First-principles data

Crystal  Method  Bulk modulus [GPa]
NiAs-type PtSb  AM05  135